{"compound": "IrB", "space_group": "P4/nmm", "system": "(100) surface, 17.1 Å film", "method": "r²SCAN+SOC", "computed VBM–CBM gap [eV]": 0.0}
{"compound": "Sb2S3", "space_group": "P-1", "system": "Pb substituting for Sb (site 3 of 4), 1 in 16", "method": "r²SCAN+D3(BJ)", "computed gap between the highest occupied and lowest unoccupied levels [eV]": 0.000}
{"compound": "Cr1 H6 K3", "space_group": "Fm-3m", "system": "(110) facet, film thickness 8.9 Å", "method": "r²SCAN+rVV10", "maximum site-projected spin moment [Bohr magnetons]": 2.343}
{"compound": "α-vanadium pentoxide", "system": "(100) facet, film thickness 7.1 Å", "method": "vdW-DF3-opt2", "remark": "doubtful: it includes the strain energy of another functional's geometry", "surface energy σ [J m⁻²]": 0.6}
{"compound": "hexagonal barium titanate", "space_group": "P63/mmc", "system": "Se_{O} (site 1 of 2), site fraction 1/18", "method": "optB88-vdW", "remark": "doubtful: it includes the strain energy of another functional's geometry", "substitutional energy [eV]": 5.0}
{"compound": "Pd1 Te8 Ti1 Zr2", "system": "neutral V_{Te} (site 6 of 8) in a sheet, relative to the pure elements, supercell of 36 atoms", "method": "r²SCAN", "ΔEf [eV]": 2.2}
{"compound": "Al3 As5 B2", "space_group": "R3m", "system": "(11-20) facet, film thickness 7.5 Å", "method": "GGA-PBEsol", "computed VBM–CBM gap [eV]": 0.7}
{"compound": "In8 S3 Se3 Te2", "system": "N_{Se} (site 3 of 3) in a sheet, site fraction 1/6", "method": "HSE", "remark": "doubtful", "computed largest eigenvalue gap in the neighborhood of the Fermi level [eV]": 1.100}
{"compound": "As1 Mn1 Mo1", "space_group": "F-43m", "system": "(110) facet, film thickness 7.9 Å", "method": "GGA-PBEsol", "computed VBM–CBM gap [eV]": 0.0}
{"compound": "ZrSnPt2S8", "space_group": "P3m1", "system": "neutral S vacancy (site 5 of 8), 36-atom cell", "method": "revTPSS", "computed gap between the highest occupied and lowest unoccupied levels [eV]": 0.057}
{"compound": "C3 Ta2 Ti1", "space_group": "P-3m1", "system": "N_{C} (site 4 of 4), site fraction 1/24", "method": "r²SCAN", "density of electronic states g(E) within roughly 0.4 eV on either side of the Fermi level [states/eV per atom]": 0.275}
{"compound": "Al5 Ca2 Sn1 Sr3", "space_group": "P-6m2", "method": "GGA-PBEsol", "density of electronic states g(E) within roughly 0.4 eV on either side of the Fermi level [states/eV per atom]": 0.447}